compound  space group  theory  result
AgI  F-43m  r2SCAN+rVV10  mean Bader charge (Ag) 0.33 e; mean Bader charge (I) -0.33 e
LiK2RbCl4  Cmcm, No. 63  r2SCAN+rVV10  mean Bader charge (Rb) 0.87 e; mean Bader charge (K) 0.84 e; mean Bader charge (Li) 0.90 e; mean Bader charge (Cl) -0.86 e